Relaxed structures from a DFT study of one H2O molecule in borosilicate glass with four B to 15 Si (modelled as Si30B8O72)

They can include metastable forms, forms that only their symmetry keeps from distorting, and reference structures, such as a clean host or a free molecule. Many lattices were held, and may come from another functional. Learned potentials proposed many of the starting structures, and made any amorphous part.

A cell of the film with one added H2O (8 B, 2 H, 73 O and 30 Si atoms), relaxed in r2SCAN+rVV10:
113
Lattice="11.3768 0.2237 0.1267 0.2234 11.6565 -0.1698 0.1243 -0.1699 11.7415" pbc="T T T"
O 10.709 2.827 0.186
H 2.064 10.716 0.346
Si 9.306 6.749 0.447
O 10.14 5.371 0.501
Si 6.525 5.694 0.479
O 5.587 2.45 0.634
Si 11.299 4.263 0.676
O 3.49 4.104 0.824
H 3.491 10.208 0.807
O 10.731 10.877 0.856
O 7.817 6.481 1.018
O 2.563 10.327 1.096
Si 6.4 1.155 1.194
O 9.991 7.86 1.395
Si 4.835 3.591 1.535
O 7.87 1.6 1.68
O 5.845 4.847 1.679
O 0.412 3.858 2.085
O 5.58 0.526 2.447
O 2.92 0.752 2.473
Si 10.933 11.097 2.459
B 2.4 11.21 2.538
O 1.015 11.436 2.612
O 4.458 2.863 2.923
Si 9.788 8.383 2.912
Si 4.298 1.243 3.138
Si 8.657 1.76 3.089
O 9.566 3.095 3.07
O 9.587 0.447 3.239
O 8.247 8.857 3.151
O 10.743 9.648 3.152
O 3.024 10.348 3.481
Si 11.031 3.59 3.555
O 10.13 7.186 3.933
O 0.394 2.166 4.21
O 6.814 6.92 4.219
O 7.603 1.969 4.318
O 6.829 4.256 4.444
Si 7.353 8.441 4.428
O 10.931 4.807 4.597
O 4.328 1.02 4.74
O 6.137 9.472 4.652
B 2.722 10.001 4.751
B 7.065 3.027 5.008
Si 10.144 6.107 5.126
Si 7.097 5.669 5.213
O 1.44 9.783 5.178
B 3.357 1.614 5.488
O 8.671 5.637 5.604
O 2.175 0.964 5.704
Si 0.637 1.494 5.655
O 3.703 9.786 5.685
O 8.294 8.411 5.761
O 3.517 2.902 5.933
Si 5.259 9.697 6.005
O 11.107 0.411 6.095
O 6.754 2.895 6.337
Si 0.416 10.348 6.268
O 10.932 6.702 6.402
O 6.187 5.886 6.539
O 10.556 9.559 6.457
O 0.361 2.614 6.788
O 5.757 11.036 6.778
Si 9.066 9.204 6.93
O 5.553 8.433 6.996
O 3.643 6.679 7.067
B 3.83 3.179 7.224
O 8.335 10.612 7.168
O 9.136 2.763 7.381
B 2.978 5.541 7.413
Si 5.238 6.894 7.38
O 1.638 5.497 7.557
Si 7.553 2.601 7.698
O 3.727 4.432 7.703
Si 11.481 6.152 7.821
O 1.022 10.437 7.776
Si 7.011 11.265 7.777
O 4.243 2.152 8.038
Si 10.577 3.236 7.957
O 7.134 1.145 8.23
O 10.614 4.833 8.221
O 9.034 8.339 8.303
O 7.14 3.645 8.873
O 2.276 0.692 8.967
O 5.452 6.643 8.969
O 11.32 7.297 8.961
Si 1.946 10.856 9.01
O 3.211 9.866 9.177
O 6.651 10.554 9.189
O 10.852 2.467 9.346
Si 3.562 1.581 9.382
Si 10.024 8.082 9.561
O 4.639 0.686 10.168
B 7.588 3.636 10.166
B 3.897 9.216 10.155
O 3.034 2.772 10.301
Si 4.58 6.589 10.335
O 10.4 9.495 10.253
O 3.537 5.359 10.363
O 3.65 7.913 10.39
O 1.125 10.784 10.433
Si 5.791 11.101 10.429
O 8.526 2.725 10.581
O 9.865 0.471 10.725
Si 10 2.081 10.664
O 9.33 7.136 10.672
O 4.819 9.886 10.946
O 7.081 4.543 11.024
Si 10.928 10.819 11.002
Si 2.873 4.118 11.151
O 1.301 4.367 11.403
O 5.565 6.561 11.611
O 6.807 11.535 11.597

A cell of the film with one added H2O (8 B, 2 H, 73 O and 30 Si atoms), relaxed in r2SCAN+rVV10:
113
Lattice="11.3768 0.2237 0.1267 0.2234 11.6565 -0.1698 0.1243 -0.1699 11.7415" pbc="T T T"
O 10.664 2.832 0.201
Si 9.277 6.747 0.45
O 10.152 5.392 0.489
Si 6.489 5.697 0.476
O 5.592 2.436 0.644
Si 11.288 4.26 0.667
O 10.653 10.896 0.848
O 3.447 4.04 0.869
O 7.805 6.431 1.039
Si 6.436 1.147 1.167
O 9.965 7.861 1.395
Si 4.824 3.567 1.541
O 7.897 1.615 1.679
O 5.805 4.842 1.675
O 0.402 3.852 2.083
O 5.623 0.496 2.421
Si 10.914 11.096 2.425
O 2.941 0.706 2.486
O 1.044 11.391 2.501
B 2.367 11.342 2.783
O 4.47 2.818 2.939
Si 9.787 8.385 2.911
Si 4.357 1.194 3.127
Si 8.666 1.781 3.097
O 10.739 9.661 3.144
O 9.636 0.492 3.25
O 9.566 3.129 3.151
O 8.249 8.854 3.168
O 2.975 10.365 3.536
Si 11.053 3.6 3.572
O 10.169 7.188 3.925
O 0.44 2.176 4.224
O 6.806 6.916 4.224
O 7.583 1.972 4.301
O 6.796 4.26 4.43
Si 7.354 8.431 4.442
O 11.053 4.842 4.618
O 4.351 0.912 4.719
O 6.158 9.48 4.691
B 2.712 9.944 4.815
B 7.054 3.037 4.994
Si 10.165 6.118 5.126
H 2.944 4.245 5.239
H 1.58 5.054 5.228
Si 7.105 5.663 5.212
O 1.433 9.722 5.219
O 2.536 5.128 5.416
B 3.407 1.531 5.475
O 8.701 5.578 5.525
O 2.197 0.938 5.694
Si 0.655 1.481 5.675
O 3.715 9.736 5.704
O 8.324 8.359 5.754
O 3.616 2.827 5.882
Si 5.275 9.681 6.048
O 11.131 0.39 6.074
O 6.769 2.91 6.325
Si 0.412 10.328 6.299
O 10.924 6.703 6.419
O 10.546 9.552 6.494
O 6.267 5.891 6.575
O 0.393 2.605 6.806
O 5.721 11.05 6.807
O 3.709 6.69 6.888
Si 9.041 9.202 6.925
B 2.911 5.544 7.03
O 5.605 8.433 7.034
O 8.302 10.619 7.054
B 3.849 3.186 7.205
O 9.163 2.807 7.359
Si 5.234 6.879 7.368
O 3.645 4.44 7.582
Si 7.578 2.625 7.681
O 1.667 5.703 7.651
O 1.041 10.452 7.777
Si 7.024 11.284 7.751
Si 11.495 6.205 7.867
O 4.259 2.182 8.04
Si 10.599 3.253 7.974
O 7.179 1.159 8.192
O 10.669 4.843 8.239
O 8.956 8.38 8.317
O 7.146 3.667 8.848
O 2.303 0.694 8.944
O 5.392 6.627 8.963
O 11.231 7.338 8.991
Si 1.927 10.878 9.045
O 6.75 10.572 9.173
O 3.163 9.876 9.264
Si 3.592 1.565 9.377
O 10.829 2.459 9.355
Si 9.938 8.115 9.582
O 4.688 0.657 10.122
B 7.558 3.665 10.151
B 3.891 9.21 10.205
O 3.073 2.735 10.328
Si 4.546 6.592 10.344
O 10.314 9.525 10.27
O 3.554 5.325 10.418
O 3.611 7.906 10.434
O 1.022 10.868 10.391
Si 5.838 11.07 10.401
O 8.503 2.773 10.586
O 9.765 0.496 10.743
Si 9.958 2.094 10.671
O 9.251 7.154 10.688
O 4.912 9.83 10.884
O 7.009 4.549 11.004
Si 10.866 10.855 10.99
Si 2.877 4.082 11.167
O 1.298 4.321 11.394
O 5.558 6.586 11.612
O 6.85 11.539 11.571

A cell of the film with one added H2O (8 B, 2 H, 73 O and 30 Si atoms), relaxed in r2SCAN+rVV10:
113
Lattice="11.3768 0.2237 0.1267 0.2234 11.6565 -0.1698 0.1243 -0.1699 11.7415" pbc="T T T"
O 10.648 2.83 0.176
Si 9.279 6.754 0.447
O 10.134 5.389 0.514
Si 6.48 5.691 0.455
O 5.566 2.428 0.637
Si 11.27 4.252 0.66
O 3.451 4.076 0.836
O 10.764 10.899 0.841
O 7.784 6.461 0.991
Si 6.404 1.146 1.193
O 9.93 7.876 1.406
Si 4.81 3.572 1.527
O 7.875 1.619 1.658
O 5.807 4.842 1.662
O 0.412 3.845 2.062
Si 10.949 11.11 2.433
O 5.621 0.534 2.48
O 2.951 0.689 2.587
O 1.069 11.366 2.597
O 4.444 2.852 2.926
Si 9.752 8.409 2.92
B 2.405 11.285 2.864
Si 8.667 1.797 3.059
O 9.544 3.155 3.055
O 10.7 9.681 3.144
O 9.643 0.513 3.201
Si 4.354 1.236 3.188
O 8.209 8.869 3.185
Si 11.024 3.607 3.538
O 3.014 10.26 3.513
H 3.898 7.884 3.849
O 10.127 7.221 3.941
O 0.356 2.162 4.187
O 7.608 1.998 4.288
O 6.753 6.949 4.255
O 6.794 4.278 4.447
O 3.102 7.981 4.397
Si 7.319 8.468 4.467
O 10.959 4.834 4.574
O 6.087 9.486 4.685
O 4.406 1.066 4.793
B 2.773 9.631 4.76
B 7.058 3.041 4.991
Si 10.15 6.12 5.109
Si 7.093 5.683 5.219
H 3.232 7.476 5.235
O 1.458 9.561 5.213
B 3.384 1.628 5.503
O 2.195 0.976 5.595
Si 0.643 1.452 5.609
O 8.674 5.64 5.556
O 8.259 8.43 5.795
O 3.705 9.939 5.789
O 11.171 0.321 5.978
O 3.506 2.904 5.994
Si 5.255 9.77 6.07
Si 0.463 10.272 6.227
O 6.755 2.892 6.319
O 10.909 6.695 6.409
O 10.567 9.523 6.451
O 6.241 5.911 6.584
O 0.376 2.527 6.787
O 5.825 11.081 6.827
O 3.686 6.675 6.864
Si 9.08 9.217 6.942
O 5.553 8.466 7.023
O 8.402 10.653 7.166
O 9.156 2.807 7.315
B 3.868 3.212 7.263
B 2.997 5.567 7.332
Si 5.251 6.921 7.371
O 1.668 5.587 7.495
Si 7.581 2.634 7.671
O 3.742 4.486 7.699
O 1.051 10.445 7.727
Si 11.491 6.154 7.816
Si 7.091 11.303 7.81
Si 10.598 3.2 7.942
O 4.331 2.228 8.095
O 7.206 1.186 8.249
O 10.703 4.793 8.219
O 9.036 8.356 8.316
O 7.177 3.704 8.824
O 2.352 0.69 8.866
O 5.322 6.662 8.96
O 11.313 7.283 8.965
Si 1.943 10.889 8.978
O 3.161 9.861 9.228
O 6.764 10.578 9.214
O 10.794 2.413 9.333
Si 3.61 1.563 9.378
Si 10.03 8.092 9.571
O 4.677 0.646 10.148
B 7.562 3.664 10.135
B 3.86 9.21 10.196
O 3.042 2.722 10.322
O 10.423 9.494 10.266
O 1.053 10.928 10.334
O 3.497 5.333 10.379
Si 4.494 6.6 10.359
Si 5.823 11.057 10.428
O 3.555 7.908 10.454
O 8.482 2.752 10.579
Si 9.937 2.066 10.662
O 9.325 7.14 10.672
O 9.759 0.465 10.76
O 4.888 9.809 10.876
O 7.002 4.546 10.985
Si 10.923 10.855 10.982
Si 2.848 4.077 11.151
O 1.271 4.321 11.37
O 5.518 6.565 11.607
O 6.803 11.506 11.626

A cell of the film with one added H2O (8 B, 2 H, 73 O and 30 Si atoms), relaxed in r2SCAN+rVV10:
113
Lattice="11.3768 0.2237 0.1267 0.2234 11.6565 -0.1698 0.1243 -0.1699 11.7415" pbc="T T T"
O 10.701 2.846 0.104
O 10.208 5.402 0.434
Si 6.533 5.718 0.418
Si 9.353 6.765 0.378
H 0.859 7.883 0.545
O 5.603 2.435 0.592
Si 11.332 4.261 0.593
O 3.517 4.099 0.788
O 10.626 10.867 0.765
O 7.862 6.451 0.93
Si 6.404 1.128 1.145
O 9.986 7.858 1.379
Si 4.874 3.597 1.483
O 7.877 1.568 1.627
O 5.882 4.851 1.623
O 0.444 3.837 2.004
Si 10.924 11.095 2.333
O 5.578 0.529 2.415
O 1.06 11.387 2.37
O 2.914 0.813 2.474
B 2.368 11.408 2.719
O 4.502 2.889 2.889
Si 9.789 8.405 2.881
Si 8.679 1.77 3.017
O 9.568 3.118 2.971
Si 4.338 1.28 3.119
O 8.253 8.887 3.119
O 10.766 9.669 3.08
O 9.651 0.484 3.175
Si 11.035 3.593 3.466
O 2.995 10.445 3.481
O 10.155 7.227 3.913
O 0.37 2.152 4.133
O 6.824 6.929 4.173
O 7.631 1.984 4.252
O 6.861 4.275 4.401
Si 7.352 8.453 4.385
O 10.94 4.816 4.498
O 6.132 9.481 4.61
O 4.332 1.056 4.717
B 2.724 10.019 4.755
B 7.081 3.035 4.946
Si 10.174 6.112 5.072
O 1.448 9.77 5.145
Si 7.123 5.687 5.175
B 3.339 1.636 5.452
O 2.153 0.972 5.605
Si 0.608 1.5 5.592
O 8.7 5.656 5.556
O 8.288 8.416 5.715
O 3.722 9.813 5.656
O 3.473 2.913 5.92
O 11.099 0.4 6.009
Si 5.283 9.715 5.979
Si 0.408 10.347 6.223
O 6.735 2.876 6.263
O 10.995 6.67 6.339
O 10.571 9.534 6.399
O 6.222 5.908 6.509
O 0.346 2.618 6.722
O 5.795 11.048 6.748
Si 9.078 9.191 6.883
O 3.672 6.683 7.038
O 5.564 8.449 6.963
O 8.38 10.62 7.099
B 3.857 3.185 7.197
O 9.127 2.83 7.281
B 3.011 5.543 7.392
Si 5.265 6.908 7.354
Si 7.553 2.62 7.621
O 1.675 5.492 7.551
O 3.775 4.439 7.675
O 1.036 10.474 7.705
Si 7.068 11.276 7.733
Si 11.514 6.16 7.783
Si 10.566 3.252 7.899
O 4.304 2.156 7.986
O 7.193 1.158 8.172
O 10.647 4.841 8.194
O 9.038 8.299 8.23
O 7.123 3.667 8.783
O 2.326 0.7 8.875
O 5.471 6.684 8.949
O 11.341 7.338 8.876
Si 1.899 10.908 8.984
O 6.746 10.56 9.144
O 3.099 9.861 9.236
Si 3.62 1.556 9.321
O 10.799 2.434 9.265
Si 10.048 8.115 9.5
O 4.687 0.639 10.088
B 7.548 3.692 10.082
O 10.299 9.595 10.092
B 3.859 9.212 10.152
O 3.122 2.75 10.258
O 3.586 5.349 10.331
Si 4.6 6.606 10.315
O 0.989 10.958 10.317
O 3.603 7.888 10.376
Si 5.829 11.05 10.368
O 8.515 2.841 10.54
Si 9.949 2.109 10.605
O 9.361 7.172 10.618
O 9.719 0.52 10.714
O 4.888 9.809 10.824
O 6.969 4.587 10.908
Si 10.843 10.87 10.909
H 1.788 7.628 10.958
Si 2.924 4.094 11.098
O 1.348 4.329 11.323
O 0.91 7.813 11.33
O 5.567 6.613 11.607
O 6.803 11.496 11.57

A cell of the film with one added H2O (8 B, 2 H, 73 O and 30 Si atoms), relaxed in r2SCAN+rVV10:
113
Lattice="11.3768 0.2237 0.1267 0.2234 11.6565 -0.1698 0.1243 -0.1699 11.7415" pbc="T T T"
O 10.678 2.827 0.186
O 10.164 5.399 0.422
Si 6.533 5.659 0.527
Si 9.265 6.734 0.452
Si 11.295 4.263 0.634
O 5.55 2.474 0.666
O 10.607 10.843 0.829
O 3.46 4.176 0.892
O 7.83 6.404 1.114
Si 6.429 1.216 1.211
O 9.972 7.87 1.358
Si 4.798 3.607 1.574
O 7.865 1.724 1.729
O 5.827 4.843 1.73
O 0.403 3.894 2.05
O 5.602 0.548 2.448
Si 10.895 11.093 2.397
O 1.034 11.371 2.445
O 2.924 0.712 2.519
B 2.345 11.342 2.786
Si 9.768 8.39 2.878
O 4.414 2.855 2.952
Si 8.681 1.816 3.119
O 9.573 3.161 3.123
O 8.22 8.84 3.119
O 10.707 9.668 3.143
O 9.63 0.507 3.205
Si 4.327 1.234 3.161
Si 11.062 3.632 3.542
O 2.934 10.364 3.554
O 10.145 7.188 3.884
O 0.434 2.184 4.158
O 6.81 6.931 4.261
O 7.644 1.972 4.372
O 6.848 4.255 4.423
Si 7.369 8.449 4.433
O 11.005 4.844 4.596
O 6.157 9.473 4.708
O 4.338 1.001 4.759
B 2.672 9.922 4.823
B 7.073 3.039 5.022
Si 10.166 6.128 5.093
Si 7.118 5.656 5.212
O 1.4 9.701 5.251
B 3.351 1.59 5.5
O 2.156 0.936 5.643
Si 0.617 1.477 5.602
O 8.702 5.63 5.564
O 8.396 8.441 5.704
O 3.69 9.663 5.688
O 11.071 0.383 5.933
O 3.498 2.862 5.98
Si 5.243 9.63 6.049
O 6.727 2.944 6.343
Si 0.424 10.409 6.317
O 10.925 6.741 6.383
O 6.236 5.825 6.564
O 10.589 9.607 6.712
O 0.326 2.565 6.758
Si 9.041 9.246 6.941
O 5.675 10.967 6.855
O 5.549 8.346 7.005
O 3.678 6.535 7.099
O 8.277 10.649 7.065
B 3.711 3.075 7.31
O 9.104 2.706 7.367
Si 5.261 6.804 7.405
B 2.914 5.481 7.504
Si 7.517 2.609 7.699
O 1.578 5.625 7.684
O 1.146 10.809 7.69
O 3.52 4.303 7.834
Si 11.387 6.143 7.81
Si 6.979 11.269 7.771
Si 10.541 3.196 7.926
O 4.109 2.017 8.076
O 10.545 4.803 8.126
O 7.054 1.161 8.191
O 8.845 8.353 8.29
H 0.892 8.182 8.749
O 1.744 8.658 8.714
O 7.145 3.652 8.891
O 5.48 6.574 8.997
O 11.08 7.248 8.977
Si 1.999 10.694 9.076
O 6.784 10.581 9.217
O 2.235 0.636 9.321
O 10.832 2.508 9.345
H 2.373 8.14 9.254
O 3.523 10.1 9.334
Si 3.562 1.497 9.52
Si 9.787 8.074 9.574
O 4.765 0.691 10.233
B 7.584 3.61 10.189
O 10.237 9.468 10.239
B 4.123 9.311 10.259
O 3.206 2.8 10.382
O 3.508 5.441 10.428
Si 4.622 6.609 10.373
O 3.754 7.99 10.38
O 1.068 10.574 10.422
Si 5.939 11.118 10.48
O 8.504 2.674 10.582
O 9.894 0.454 10.682
Si 9.996 2.06 10.653
O 9.124 7.124 10.692
O 5.115 9.825 11.041
Si 10.893 10.762 10.972
O 7.089 4.507 11.07
Si 2.899 4.14 11.179
O 1.307 4.324 11.354
O 5.607 6.554 11.644
O 6.743 -0.039 11.788

A cell of the film with one added H2O (8 B, 2 H, 73 O and 30 Si atoms), relaxed in r2SCAN+rVV10:
113
Lattice="11.7856 0.0793 0.0335 0.0795 11.3864 0.1625 0.0335 0.163 11.7142" pbc="T T T"
Si 0.337 0.462 0.091
O 5.387 9.314 0.148
Si 5.59 4.117 0.242
O 6.033 0.389 0.549
H 1.447 8.191 0.502
O 9.248 3.185 0.572
O 7.599 7.143 0.812
H 2.87 7.635 0.887
Si 8.562 8.397 1.204
Si 6.132 10.244 1.231
O 2.068 8.054 1.263
O 7.653 9.729 1.338
O 0.657 0.742 1.643
B 9.75 3.347 1.83
O 5.754 3.775 1.814
O 1.503 5.82 2.1
O 11.76 7.749 2.291
O 10.505 2.359 2.367
B 1.312 7.203 2.431
O 1.221 3.23 2.497
O 9.528 4.518 2.497
O 9.227 8.164 2.645
O 5.327 10.111 2.627
Si 0.253 1.939 2.655
O 3.571 4.41 3.004
Si 1.963 4.591 3.016
Si 5.058 3.855 3.267
Si 10.578 7.664 3.365
B 10.135 4.873 3.687
O 1.91 7.567 3.657
O 10.36 6.173 3.938
O 4.988 2.406 3.998
O 0.355 1.284 4.123
Si 5.19 9.548 4.128
O 2.953 0.802 4.197
O 5.93 4.795 4.256
O 6.155 8.256 4.31
O 1.354 10.138 4.325
O 10.522 3.926 4.597
O 1.561 4.849 4.567
O 3.717 9.127 4.596
Si 1.484 0.267 4.654
O 10.893 8.543 4.706
Si 2.14 8.755 4.682
Si 3.912 1.805 5.046
O 5.675 10.681 5.189
O 8.461 8.945 5.353
Si 7.182 7.992 5.53
O 7.522 6.41 5.558
O 3.053 2.989 5.717
Si 6.6 5.076 5.701
Si 1.989 4.172 5.967
Si 9.945 8.833 5.979
O 7.635 3.916 6.131
O 1.447 0.387 6.248
Si 10.85 4.032 6.189
O 1.736 8.26 6.177
O 4.577 0.987 6.285
B 5.022 11.065 6.335
O 0.593 3.563 6.56
O 10.688 5.577 6.625
O 5.415 5.29 6.795
O 10.419 10.149 6.782
O 9.746 3.105 6.944
O 2.742 5.255 6.911
B 8.377 3.212 7.042
O 6.577 8.363 6.981
O 9.87 7.7 7.13
O 4.683 10.174 7.322
B 9.871 6.366 7.351
O 4.123 7.532 7.376
Si 4.095 5.9 7.515
B 1.485 8.466 7.494
Si 5.21 8.691 7.736
Si 1.279 11.307 7.904
O 7.733 2.563 8.056
O 1.385 9.703 8.051
O 11.487 0.413 8.273
O 1.286 7.405 8.35
Si 10.291 10.797 8.266
O 8.859 11.536 8.346
O 9.107 5.84 8.378
O 2.353 0.57 8.65
Si 8.042 1.31 9.032
O 4.15 5.604 9.109
O 5.51 8.694 9.323
O 10.391 9.703 9.459
O 6.642 0.815 9.663
Si 9.813 5.515 9.802
O 11.219 6.291 9.789
Si 0.793 7.03 9.845
O 10.165 3.948 9.927
Si 3.023 11.512 10.242
O 8.976 1.655 10.298
O 3.385 9.924 10.278
O 4.203 1.03 10.453
O 1.939 6.105 10.534
Si 3.56 5.974 10.565
Si 4.594 8.908 10.631
O 0.459 8.343 10.798
Si 5.715 1.341 10.889
Si 9.972 2.724 10.953
O 8.914 6.044 11.008
Si 10.922 9.416 10.961
O 5.888 2.925 11.116
O 4.015 7.46 11.087
O 1.802 0.398 11.154
O 11.386 2.004 11.247
O 6.706 5.381 11.513
O 4.136 4.88 11.609
B 7.755 6.228 11.695
O 11.359 10.754 11.748
O 9.725 8.735 11.778

A cell of the film with one added H2O (8 B, 2 H, 73 O and 30 Si atoms), relaxed in r2SCAN+rVV10:
113
Lattice="11.7856 0.0793 0.0335 0.0795 11.3864 0.1625 0.0335 0.163 11.7142" pbc="T T T"
Si 0.406 0.552 0.137
Si 5.599 4.215 0.26
O 6.036 0.506 0.577
O 9.185 3.097 0.575
O 7.652 7.263 0.817
Si 8.601 8.534 1.181
Si 6.143 10.34 1.218
O 7.681 9.864 1.297
O 0.645 0.767 1.716
O 5.782 3.811 1.847
B 9.42 3.15 1.972
H 7.218 2.911 2.22
O 1.473 5.86 2.164
O 10.385 2.247 2.439
O 11.771 7.763 2.385
H 7.995 1.562 2.533
O 1.093 3.275 2.529
O 9.474 4.48 2.473
O 8.027 2.526 2.64
O 9.244 8.352 2.645
O 5.38 10.207 2.637
Si 0.143 1.955 2.7
B 1.167 7.084 2.696
O 3.522 4.357 2.928
Si 1.924 4.568 3.029
Si 5.016 3.899 3.289
Si 10.507 7.717 3.395
B 10.071 4.885 3.616
O 1.988 7.662 3.611
O 10.216 6.215 3.863
O 5.002 2.446 4.011
Si 5.218 9.627 4.127
O 2.951 0.874 4.18
O 0.337 1.339 4.185
O 5.834 4.872 4.284
O 6.162 8.323 4.314
O 1.352 10.199 4.329
O 10.57 3.996 4.548
O 1.609 4.925 4.578
O 3.734 9.217 4.572
Si 1.49 0.331 4.664
Si 2.167 8.843 4.692
O 10.892 8.525 4.757
Si 3.909 1.854 5.055
O 5.697 10.753 5.198
O 8.466 8.968 5.368
Si 7.17 8.039 5.546
O 7.483 6.453 5.564
O 3.063 3.053 5.714
Si 6.561 5.124 5.719
Si 1.997 4.232 5.989
Si 9.939 8.854 6.021
O 7.598 3.953 6.105
Si 10.847 4.106 6.143
O 1.767 8.309 6.165
O 1.535 0.426 6.26
O 4.572 1.041 6.295
B 5.022 11.12 6.34
O 0.586 3.636 6.544
O 10.669 5.654 6.571
O 5.405 5.332 6.84
O 10.427 10.184 6.779
O 9.737 3.185 6.894
O 2.743 5.305 6.942
B 8.373 3.287 7.025
O 6.567 8.423 6.991
O 9.842 7.742 7.189
O 4.66 10.219 7.304
B 9.869 6.398 7.365
O 4.129 7.578 7.422
B 1.509 8.51 7.495
Si 4.091 5.946 7.569
Si 5.206 8.753 7.758
Si 1.292 11.358 7.909
O 1.391 9.752 8.04
O 8.772 0.232 8.1
O 7.76 2.662 8.073
O 11.49 0.488 8.211
Si 10.287 10.877 8.244
O 1.324 7.447 8.341
O 9.133 5.827 8.384
O 2.314 0.635 8.704
Si 8.117 1.393 9.017
O 4.145 5.633 9.155
O 5.515 8.815 9.337
O 10.371 9.827 9.468
O 6.74 0.921 9.715
Si 9.847 5.57 9.824
O 11.234 6.369 9.762
Si 0.813 7.109 9.853
O 10.218 4.022 10.001
Si 2.966 0.218 10.115
O 9.155 1.67 10.208
O 3.379 10.016 10.304
O 4.271 1.104 10.386
Si 3.554 6.063 10.606
O 1.937 6.161 10.55
Si 4.58 8.989 10.648
O 0.473 8.434 10.735
Si 5.753 1.438 10.886
Si 10.984 9.514 10.939
Si 10.029 2.77 10.996
O 8.924 6.128 11.005
O 5.905 3.024 11.141
O 4.044 7.535 11.061
O 1.917 0.561 11.264
O 11.47 2.108 11.315
O 6.733 5.476 11.602
O 4.148 4.973 11.662
B 7.792 6.328 11.722
O 11.451 10.855 11.703
O 9.789 8.855 11.792
O 5.428 9.581 11.86

A cell of the film with one added H2O (8 B, 2 H, 73 O and 30 Si atoms), relaxed in r2SCAN+rVV10:
113
Lattice="11.7856 0.0793 0.0335 0.0795 11.3864 0.1625 0.0335 0.163 11.7142" pbc="T T T"
Si 0.303 0.469 0.03
O 5.344 9.275 0.186
Si 5.544 4.133 0.317
O 9.457 3.411 0.523
O 5.987 0.361 0.56
O 7.631 7.11 0.796
Si 8.574 8.397 1.135
Si 6.12 10.214 1.227
O 7.654 9.716 1.268
O 0.552 0.672 1.609
B 10.091 3.494 1.728
O 5.805 3.853 1.911
O 10.406 4.711 2.248
O 1.448 5.747 2.162
O 11.812 7.722 2.341
O 10.439 2.332 2.353
O 1.17 3.116 2.517
H 7.481 4.499 2.583
O 9.229 8.173 2.59
Si 0.173 1.84 2.656
B 1.174 6.984 2.679
O 5.382 10.079 2.659
O 3.508 4.237 2.891
Si 1.929 4.456 3.017
H 7.864 5.903 3.071
O 8.021 4.963 3.244
Si 4.989 3.801 3.32
Si 10.559 7.733 3.365
B 10.392 4.971 3.603
O 1.989 7.528 3.619
O 4.989 2.318 3.98
O 10.358 6.269 4.012
O 0.287 1.162 4.109
Si 5.229 9.494 4.143
O 2.919 0.77 4.178
O 6.168 8.186 4.325
O 1.386 10.069 4.328
O 5.607 4.785 4.437
O 10.618 3.98 4.524
Si 1.465 0.208 4.649
O 1.611 4.801 4.567
O 10.875 8.691 4.641
O 3.748 9.069 4.594
Si 2.182 8.707 4.699
Si 3.907 1.735 5.039
O 5.699 10.61 5.226
O 8.451 8.834 5.367
O 7.441 6.336 5.62
Si 7.155 7.92 5.582
O 3.081 2.941 5.708
Si 6.511 5.008 5.768
Si 2.009 4.111 5.979
Si 9.949 8.871 5.957
O 7.545 3.817 6.088
Si 10.873 4.012 6.131
O 1.438 0.345 6.237
O 1.756 8.164 6.164
O 4.55 0.91 6.28
B 5.007 10.99 6.352
O 0.601 3.479 6.516
O 10.808 5.552 6.608
O 10.307 10.224 6.749
O 9.721 3.115 6.838
O 2.749 5.189 6.933
B 8.358 3.211 7.007
O 5.435 5.217 6.974
O 6.562 8.342 7.019
O 10.062 7.712 7.065
B 9.984 6.377 7.279
O 4.637 10.103 7.327
O 4.125 7.458 7.455
B 1.491 8.389 7.49
Si 4.077 5.824 7.613
Si 5.194 8.641 7.788
Si 1.259 11.253 7.89
O 1.329 9.644 7.991
O 7.777 2.644 8.107
O 8.775 0.231 8.243
O 11.479 0.387 8.264
O 9.141 5.884 8.256
Si 10.246 10.822 8.258
O 1.345 7.347 8.367
O 2.333 0.507 8.638
Si 8.046 1.392 9.091
O 4.058 5.508 9.198
O 5.507 8.699 9.367
O 10.323 9.68 9.401
O 6.637 0.894 9.696
Si 9.798 5.546 9.7
O 10.162 3.976 9.793
O 11.191 6.33 9.77
Si 0.79 7.037 9.87
Si 3.007 11.491 10.242
O 3.369 9.912 10.288
O 4.185 1.025 10.428
O 8.945 1.75 10.383
Si 3.489 5.956 10.647
O 1.87 6.067 10.604
O 0.456 8.386 10.721
Si 4.551 8.877 10.663
O 8.81 6.063 10.841
Si 5.675 1.346 10.919
Si 10.024 2.816 10.903
Si 10.924 9.414 10.886
O 3.983 7.435 11.068
O 1.799 0.414 11.16
O 11.421 2.055 11.186
O 5.812 2.919 11.231
O 6.679 5.359 11.549
B 7.726 6.221 11.632
O 11.297 10.803 11.621
O 4.09 4.889 11.719
O 9.752 8.716 11.739
